tetragonal Pd<sub>8</sub>Li in I4/mmm by r2SCAN meta-GGA => near-Fermi-level density of states (DOS, window half-width ≈ 0.2 eV) 1.218 states/eV per atom, Hill-averaged shear modulus G<sub>H</sub> 54.01 GPa, Young's modulus (Voigt–Reuss–Hill average) 145.8 GPa, elastic constant C<sub>11</sub> 253.7 GPa, elastic constant C<sub>12</sub> 92.15 GPa, elastic constant C<sub>13</sub> 140.8 GPa
tetragonal Sc<sub>2</sub>Pb in P4/nmm by OFR2 => near-Fermi-level density of states (DOS, window half-width ≈ 0.2 eV) 0.661 states/eV per atom
tetragonal Pb<sub>2</sub>ZnSnTe<sub>4</sub> in P4/mmm, under an applied pressure of 1 GPa by HSE06 hybrid DFT => near-Fermi-level density of states (DOS, window half-width ≈ 0.2 eV) 0.083 states/eV per atom
tetragonal ordered Sn<sub>0.5</sub>Ge<sub>0.5</sub>P in I-42d by r2SCAN-L => near-Fermi-level density of states (DOS, window half-width ≈ 0.2 eV) 0.184 states/eV per atom
cubic Hf<sub>2</sub>Ni<sub>6</sub>B in Fm-3m by DFT-LDA => near-Fermi-level density of states (DOS, window half-width ≈ 0.2 eV) 0.720 states/eV per atom
orthorhombic Al<sub>3</sub>BN<sub>3</sub>Sb in Amm2 by OFR2 => near-Fermi-level density of states (DOS, window half-width ≈ 0.2 eV) 0.148 states/eV per atom
tetragonal ordered Hf<sub>0.2</sub>Ti<sub>0.8</sub>N in I4/mmm, +2.25% axial strain along [110] at fixed cross-section by BEEF-vdW => near-Fermi-level density of states (DOS, window half-width ≈ 0.2 eV) 0.452 states/eV per atom
tetragonal MoCo<sub>3</sub> in P4/mmm by vdW-DF2 => near-Fermi-level density of states (DOS, window half-width ≈ 0.2 eV) 1.204 states/eV per atom, near-E<sub>F</sub> spin polarization -42.38 %, largest atomic spin magnetic moment 1.718 μB
cubic Rb<sub>2</sub>AuNiF<sub>6</sub> in Fm-3m by r2SCAN meta-GGA => near-Fermi-level density of states (DOS, window half-width ≈ 0.2 eV) 0.165 states/eV per atom, near-E<sub>F</sub> spin polarization 100 %, largest atomic spin magnetic moment 1.492 μB
hexagonal TiNiGe in P-62m, (10-10) in-plane biaxial strain of +1.6% by HSE06 hybrid DFT => near-Fermi-level density of states (DOS, window half-width ≈ 0.2 eV) 0.313 states/eV per atom
Mn4CoAl5 in P4/mmm by vdW-DF-C09 => near-Fermi-level density of states (DOS, window half-width ≈ 0.2 eV) 0.475 states/eV per atom, near-E<sub>F</sub> spin polarization -27.39 %, largest atomic spin magnetic moment 2.155 μB
hexagonal Mo<sub>2</sub>Ir<sub>3</sub>Co<sub>3</sub> in P-6m2 by LDA (VWN) => near-Fermi-level density of states (DOS, window half-width ≈ 0.2 eV) 0.870 states/eV per atom, near-E<sub>F</sub> spin polarization 9.65 %, largest atomic spin magnetic moment 0.487 μB